## Hg3Ga2I2 in No. 10
r²SCAN+rVV10 results
optical reflectivity R at 450 nm: 32 %
optical reflectivity R at 550 nm: 34 %
optical reflectivity R at 633 nm: 42 %
optical reflectivity R at 650 nm: 43 %

## Sr6Bi2PN in No. 14
HSE06 hybrid DFT results
computed smallest direct gap: 1.06 eV
computed band gap including spin-orbit coupling: 0.76 eV
computed smallest direct gap including spin–orbit coupling (SOC): 0.76 eV

## ZrAg2 in P6/mmm
r2SCAN meta-GGA results
interband imaginary permittivity ε″ at 3 eV: 9.1
interband imaginary permittivity ε″ at 5 eV: 7.9

## Ni7Pd in Fm-3m
r2SCAN meta-GGA results
local magnetic moment on Pd: 0.30 μB

## Ag5Au2Zn5 in C2/m
r2SCAN meta-GGA results
D(EF) with spin-orbit interaction: 0.24 per eV per atom

## MnScInF6 in No. 149
r²SCAN+U results
local magnetic moment on Mn: 4.28 μB

## C3N3Cl3 in No. 15
r²SCAN+rVV10 results
second-order elastic constant C44: 1.7 GPa
second-order elastic constant C55: 3.4 GPa
second-order elastic constant C66: 15.1 GPa
second-order elastic constant C15: 1.3 GPa
second-order elastic constant C25: -0.8 GPa
second-order elastic constant C35: 0.5 GPa

## Y2Zn6In in No. 164
r2SCAN meta-GGA results
Zn-site Vzz: 2.54 ×10²¹ V/m²
η of the EFG at Zn: 0.64
absolute value of the nuclear quadrupole coupling constant of zinc: 7.51 MHz
highest zero-field quadrupole resonance frequency of the Zn nuclei: 2.11 MHz
In-site Vzz: 4.08 ×10²¹ V/m²
η of the EFG at In: 0.00

## Sc2MgCo9 in R-3m
r2SCAN meta-GGA results
bulk resistivity times mean free path along the axis where the product is largest: 18.2 ×10⁻¹⁶ Ω m²
current spin polarisation P: 64 %

## Mg2V3O8 in P63mc
r²SCAN+U results
effective valence band density of states (300 K): 1.4e+21 per cm³
energy offset ΔE to the next same-spin valence band: 0.00 eV
depth of the opposite-spin valence-band top below the VBM: 1.66 eV

## elpasolite Cs2KFeF6
r²SCAN+U results
magnetization: 0.32 T

## Na3Sr3GaP4 in No. 186
HSE06 hybrid DFT results
computed smallest direct gap: 1.41 eV
computed band gap including spin-orbit coupling: 1.41 eV